DFT results

[RPBE//r²SCAN+rVV10] Si(001)-(2×1)-H surface, one C atom located just below the surface reaction site, reaction GeH4(g) + H* → GeH3* + H2(g) (exchange with a surface group; the molecule's Ge atom gives one of its own H atoms to the leaving group, and takes the surface's) at a surface Si atom, 2.36 nm² surface cell (remark: not checked against measurements): reactant adsorption energy (negative if bound) = 0.19 eV, reaction energy from separated reactants to separated products = 0.04 eV, ΔE_rxn from the separated reactants to the adsorbed products, prior to desorption = 0.07 eV, E_des of the gaseous product = -0.03 eV
[r²SCAN-D4/SMD//B3LYP-D4] F⁻-promoted hydrolytic cleavage of the Si–N bond of Si(NH2)3-NHSiH3 (a cluster representing silicon nitride) in water, microsolvated by 3 extra waters, 1 mol/L etchant, associative route (remark: this method missed its lab check; the change with temperature is unreliable; ωB97M-V's Si-N barriers are far below those from measured etch rates): log10 of the Eyring rate constant per bond (s⁻¹) at 80 °C and 1 M etchant = 0.7
[harmonic transition-state theory on RPBE//rev-vdW-DF2] reaction Ta((CH3)3CN)(N(CH3)2)3(NH2)* → Ta((CH3)3CN)(N(CH3)2)3(NH)* + H* on N-terminated ε-TaN(10-11): log10 of the rate constant of the forward reaction in s⁻¹ at 200 °C = 6.3, log10 of the rate constant of the forward reaction in s⁻¹ at 300 °C = 7.5, log10 of the rate constant of the forward reaction in s⁻¹ at 400 °C = 8.4, lg(k_rev/s⁻¹) at 300 °C, site-normalised, unit coverages = -3.3
[HSE06 on r²SCAN geometries] InGaZnO4 with an amorphous structure, In atom (bonded to 6 O; to 7 O without the defect; 3.65 Å from the defect) at interstitial H (charge -1; as a hydroxyl; nearest metals Zn at 2.3 Å, Ga at 2.4 Å, Zn at 2.6 Å, Ga at 2.7 Å and Zn at 2.7 Å) (remark: such values missed their lab check, which had only other elements; a learned potential made the glass; the structure isn't a minimum in HSE06; it may ionize in a larger cell; metals trap two of the electrons, and in HSE06 such forms are almost never as stable as charge +1; includes a lasting rearrangement of the glass): ¹¹⁵In nuclear quadrupole coupling constant (C_Q) = 263 MHz
[HSE06-D3(BJ)//r²SCAN+rVV10] hydroxylated (101) surface of α-cristobalite SiO2 with 4.9 single silanol groups nm⁻², etch step (*O)2SiF2 + H(g) → (*O)SiHF2 + *O• (H• breaking the Si-O back bond, from the Si side; once the site has reacted with 1 HF), 1.63 nm² surface cell (remark: this method missed its lab check on barriers; semilocal DFT tends to lower or remove radicals' barriers): barrier height measured from the adsorbed state = 2.53 eV, transition-state energy relative to the separated reactants = 2.49 eV, Ea,rev = 0.66 eV, Ea,overall (largest rise from any state to a later one) = 2.53 eV
[HSE06+rVV10 on r²SCAN+rVV10 geometries] one Sc atom on freestanding single-layer h-BN with an isolated N monovacancy (remark: not checked against measurements; a trap on the path costs more to leave): permeation barrier through the sheet from the upper side, relative to the adsorption site where the atom lands = 2.90 eV, Eb(bottom→top) through the sheet, referenced to the landing site = 2.90 eV
[HSE] an interstitial N2 molecule in amorphous In-Ga oxide (In:Ga = 1:5), at a site beside a void where it rests at charge 0 as an N2 molecule, with N bonded to no metal, and N bonded to no metal, Fermi level at the conduction band minimum, against N2 gas (remark: a learned potential made the glass; not checked against measurements; without dispersion; one site in one model): E_form, charge state 0 = 1.48 eV
[r²SCAN] NiAl (Pm-3m), aluminum-site germanium (remark: not checked against measurements): formation energy relative to the most stable Ge site in the extreme Ni-rich limit, where a native defect has zero formation energy = 0.00 eV, formation energy relative to the most stable Ge site in the extreme Al-rich limit, where a native defect has zero formation energy = 0.00 eV, formation energy relative to the most stable Ge site, at the midpoint of the chemical potential range = 0.00 eV